At the r2SCAN level, the (100) surface plane of AuSn5Sb4 (No. 139) (film thickness 8.5 Å) shows a mean distance to the nearest neighbour of 2.881 Å, a distance between the film's outermost nuclei of 7.439 Å and a shortest distance between two atoms of 2.762 Å.
At the rVV10 level, an atomically thin sheet of MoVSeTe3 (No. 12) (3L) shows a mean distance to the nearest neighbour of 2.621 Å, a height between the outermost atoms of 17.44 Å and a mean spacing of the layers of 6.883 Å.
According to r2SCAN, the (001) surface plane of La2Au4Ag3 (No. 69) (film thickness 14.5 Å) has a mean distance to the nearest neighbour of 2.896 Å, a distance between the film's outermost nuclei of 12.21 Å and a shortest distance between two atoms of 2.751 Å.
According to r2SCAN, the (110) surface plane of Y2PdAg (No. 123) (film thickness 5.0 Å) has a mean distance to the nearest neighbour of 2.828 Å, a distance between the film's outermost nuclei of 2.586 Å and a shortest distance between two atoms of 2.789 Å.
According to r2SCAN, the (10-10) surface of CaY2Ag6 (P6/mmm) (21.0 Å film) has a mean distance to the nearest neighbour of 2.879 Å, a distance between the film's outermost nuclei of 19.11 Å and a shortest distance between two atoms of 2.711 Å.
At the r2SCAN level, the (110) surface plane of L21 TiMn2Al (film thickness 8.3 Å) (remark: doubtful) shows a mean distance to the nearest neighbour of 2.581 Å, a distance between the film's outermost nuclei of 6.740 Å and a shortest distance between two atoms of 2.572 Å.
According to r2SCAN, the (010) surface plane of Ta3Mo (No. 71) (film thickness 6.9 Å) has a mean distance to the nearest neighbour of 2.743 Å, a distance between the film's outermost nuclei of 4.600 Å and a shortest distance between two atoms of 2.732 Å.
At the r2SCAN level, the (100) surface plane of Ag8Ge (No. 139) (film thickness 12.9 Å) shows a mean distance to the nearest neighbour of 2.822 Å, a distance between the film's outermost nuclei of 11.43 Å and a shortest distance between two atoms of 2.726 Å.
At the PBEsol level, the (001) surface of NbIr (Pmma) (4.8 Å film) shows a mean distance to the nearest neighbour of 2.657 Å, a distance between the film's outermost nuclei of 2.589 Å and a shortest distance between two atoms of 2.657 Å.
At the r2SCAN level, the (001) surface plane of Au3Ag2In2 (No. 2) (film thickness 19.8 Å) shows a mean distance to the nearest neighbour of 2.857 Å, a distance between the film's outermost nuclei of 18.49 Å and a shortest distance between two atoms of 2.767 Å.
At the r2SCAN level, the (010) surface plane of ScPdAu4 (No. 12) (film thickness 17.3 Å) shows a mean distance to the nearest neighbour of 2.823 Å, a distance between the film's outermost nuclei of 15.91 Å and a shortest distance between two atoms of 2.822 Å.
According to r2SCAN, the (10-10) surface plane of Sc4PdNi3 (No. 166) (film thickness 6.5 Å) has a mean distance to the nearest neighbour of 2.606 Å, a distance between the film's outermost nuclei of 5.182 Å and a shortest distance between two atoms of 2.458 Å.
According to r2SCAN, the (101) surface plane of SrNi4Sn2 (No. 140) (film thickness 5.5 Å) has a mean distance to the nearest neighbour of 2.499 Å, a distance between the film's outermost nuclei of 4.450 Å and a shortest distance between two atoms of 2.301 Å.
At the r2SCAN level, the (110) surface plane of PdNi3B2 (No. 42) (film thickness 5.6 Å) shows a mean distance to the nearest neighbour of 2.043 Å, a distance between the film's outermost nuclei of 4.584 Å and a shortest distance between two atoms of 1.964 Å.
According to PBEsol, a (10-11) film of Mn3Sn2 (about 9 Å thick, with Ga for the outermost Sn) (remark: doubtful) has a mean distance to the nearest neighbour of 2.434 Å, a height between the outermost atoms of 7.532 Å and a distance from a replaced site to the nearest atom of the rest of the film of 2.507 Å.
According to PBEsol, the (11-20) surface of UCuGe (P-6m2) (8.2 Å film) has a mean distance to the nearest neighbour of 2.552 Å, a distance between the film's outermost nuclei of 6.387 Å and a shortest distance between two atoms of 2.323 Å.
At the r2SCAN level, the (110) surface plane of Zr2NbIn (No. 123) (film thickness 9.9 Å) shows a mean distance to the nearest neighbour of 2.923 Å, a distance between the film's outermost nuclei of 7.797 Å and a shortest distance between two atoms of 2.822 Å.
At the HSE06 level, the (001) surface plane of VAlF5 (No. 71) (film thickness 3.8 Å) shows a mean distance to the nearest neighbour of 1.841 Å, a distance between the film's outermost nuclei of 3.388 Å and a shortest distance between two atoms of 1.694 Å.
At the HSE06+D3 level, an atomically thin sheet of zirconium disulphide (No. 166) (2L) shows a mean distance to the nearest neighbour of 2.557 Å, a height between the outermost atoms of 9.002 Å and a mean spacing of the layers of 6.127 Å.
According to HSE06, the (100) surface plane of YTaN2O (No. 62) (film thickness 5.7 Å) has a mean distance to the nearest neighbour of 1.982 Å, a distance between the film's outermost nuclei of 4.689 Å and a shortest distance between two atoms of 1.882 Å.
At the r2SCAN level, the (110) surface plane of Sc3Te4 (No. 12) (film thickness 3.9 Å) shows a mean distance to the nearest neighbour of 2.806 Å, a distance between the film's outermost nuclei of 2.826 Å and a shortest distance between two atoms of 2.794 Å.
At the r2SCAN level, the (111) surface plane of Sc6In2N (No. 225) (film thickness 5.1 Å) shows a mean distance to the nearest neighbour of 2.417 Å, a distance between the film's outermost nuclei of 2.648 Å and a shortest distance between two atoms of 2.204 Å.
According to PBEsol, a (110) film of Pd2Au8Ag (about 8 Å thick (on the ordered crystal's own axes), with Ni for the outermost Au) has a mean distance to the nearest neighbour of 2.657 Å, a height between the outermost atoms of 6.487 Å and a distance from a replaced site to the nearest atom of the rest of the film of 2.478 Å.
At the r2SCAN level, the (001) surface plane of Sc5Bi4Se (No. 139) (film thickness 14.6 Å) shows a mean distance to the nearest neighbour of 2.864 Å, a distance between the film's outermost nuclei of 11.99 Å and a shortest distance between two atoms of 2.781 Å.